Computed values

According to r²SCAN molecular dynamics, the recoil ejection of Zn from the surface of bare wurtzite ZnO(10-10) (kick 50° from the outward normal at a random open azimuth to the Zn atom with 3 Zn-O bonds to the surface, 0.34 Å below the highest atom, 1.34 nm² cell at 0 K) (remark: not checked against measurements; may be off, as the trajectory didn't conserve energy well; it probably has to squeeze past another atom) has a critical recoil energy of 10.5 eV and a threshold recoil energy as a multiple of the removal energy without relaxation of 1.63.
At the r²SCAN molecular dynamics level, the recoil ejection of O from the surface of hydroxylated monoclinic HfO2(001), 7.6 bridging OH groups per square nanometre (primary knock-on atom O, 0.78 Å deeper than the outermost atom, 2 O–Hf bonds to the slab, directed along the normal toward vacuum, 1.06 nm² cell, 0 K) (remark: not checked against measurements) shows a critical recoil energy of 11.2 eV and a threshold recoil energy as a multiple of the removal energy without relaxation of 1.15.
According to r²SCAN molecular dynamics, the recoil ejection of Si from the surface of β-phase Si3N4(0001), clean and reconstructed (primary knock-on atom Si, 0.61 Å deeper than the outermost atom, 4 Si–N bonds to the slab, directed along the normal toward vacuum, 1.50 nm² cell, 0 K) (remark: not checked against measurements; a weaker kick sends it skimming sideways, and might free it in the end) has a critical recoil energy of 19.3 eV and a threshold recoil energy as a multiple of the removal energy without relaxation of 1.33.
At the r²SCAN molecular dynamics level, the recoil ejection of Si from the surface of a-SiO2 surface with 4.1 Si-CH3 moieties per nm² (primary knock-on atom Si, 5.60 Å deeper than the outermost atom, 4 Si–O bonds to the slab, directed along the normal toward vacuum, 1.45 nm² cell, 0 K) (remark: not checked against measurements; it probably has to squeeze past another atom; a learned potential made the glass) shows a critical recoil energy of 27.5 eV and a threshold recoil energy as a multiple of the removal energy without relaxation of 1.29.
According to r²SCAN molecular dynamics, the recoil ejection of O from the surface of O/Al(111) at a coverage of 14.5 atoms/nm² (topmost O, bonded to 3 Al atoms of the slab, initial velocity along the outward normal, 0.83 nm² supercell, T = 0 K) (remark: this method missed its lab check on differences between elements' cohesive energies) has a critical recoil energy of 10.9 eV and a threshold recoil energy as a multiple of the removal energy without relaxation of 1.26.
At the r²SCAN molecular dynamics level, the recoil ejection of Cl from the surface of slab of Si(100)-(2×1) with each dimer atom capped by one H and HCl subsequently added at an areal density of 5.1 nm⁻² (T = 0 K, cell area A = 1.18 nm², outward recoil ⊥ surface, outermost Cl bound to 1 surface Si) (remark: this method missed its lab check on differences between elements' cohesive energies) shows a threshold recoil energy for ejection of Cl as Cl3Si of 4.49 eV.
According to r²SCAN molecular dynamics, the recoil ejection of CuCl from the surface of initially bare Cu(111), then modified (added Cl: 9.1 per nm²) (kick along the outward normal to the group CuCl as a whole with ligands that it shared with its neighbours, which has 9 Cu-Cu, 2 Cu-Cl and 2 Cl-Cu bonds to the surface and whose Cu lies 1.60 Å below the highest atom, 0.66 nm² cell at 0 K) (remark: this method missed its lab check on differences between elements' cohesive energies; it probably has to squeeze past another atom; the threshold for a recoil of one of its atoms alone could be quite different) has a critical recoil energy of 5.16 eV and a threshold recoil energy as a multiple of the removal energy without relaxation of 1.23.
At the r²SCAN molecular dynamics level, the recoil ejection of AlF from the surface of rearranged form of amorphous Al2O3 with F, then modified (O replaced by 2 F: 1.8 per nm²) (outward-normal kick to the whole AlF group, 1 Al-O and 3 Al-F bonds to the surface, Al 1.46 Å below the highest atom, 1.11 nm² cell, 0 K) (remark: not checked against measurements; a learned potential made the glass; the threshold for a recoil of one of its atoms alone could be quite different) shows a threshold recoil energy for ejection of Al as AlF2 of 12.5 eV.
According to r²SCAN molecular dynamics, the recoil ejection of Ti from the surface of initially bare TiN(100), then modified (N replaced by 2 O: 11.2 per nm²) (kick along the outward normal to the Ti atom, which has 5 Ti-O bonds to the surface and lies 0.44 Å below the highest atom, 0.71 nm² cell at 0 K) (remark: not checked against measurements; the free atom's calculated spin isn't the real one's) has a critical recoil energy of 11.3 eV and a threshold recoil energy as a multiple of the removal energy without relaxation of 0.87.